rhombohedral Sn2Si3C4Ge (space group R3m), at 4.5 GPa; DFT-r2SCAN; min. optical phonon freq. at Γ (imag. as negative): 67.97 cm^-1
tetragonal SrPb2Bi (space group P4/mmm), (110) biaxial strain, ε = +0.8%; vdW-DF-C09; calculated electronic band gap: 0.00 eV
tetragonal Pd2AgCu3 (space group P4/mmm); DFT-PBEsol; mean atomic volume: 13.3 Å³ per atom
hexagonal Ti2Si (space group P63/mmc); DFT (LDA); mean atomic volume: 14.3 Å³ per atom
trigonal MgIr2Sn2 (space group P-3m1); DFT-r2SCAN; lattice parameter a: 4.470 Å; lattice constant c: 5.433 Å; density: 11.41 g/cm^3; average nearest-neighbor distance ⟨dNN⟩: 2.688 Å; shortest Sn–neighbor distance in the first coordination shell: 2.674 Å; first-shell Sn bond distance (max.): 2.760 Å
orthorhombic Sr2SnO4 (space group Cmce); MACE-MPA-0 (machine-learned potential) (remark: without LO-TO splitting); highest Γ-point phonon frequency: 705 cm^-1
orthorhombic Ag5Pt (space group Pmmm); MACE-MPA-0 (machine-learned potential); GH: 32.88 GPa; Young's modulus E in the Hill approximation: 88.90 GPa; VRH Poisson's ratio: 0.352; aggregate compressional wave velocity VP: 3.515 km/s; polycrystalline transverse sound velocity: 1.680 km/s; Debye temperature from elastic constants: 216.9 K
tetragonal TaVCu6Zn4 (space group I4/mmm), shear strain of +3.6% between the [110] and [001] directions; DFT-r2SCAN; min. optical phonon freq. at Γ (imag. as negative): 84.01 cm^-1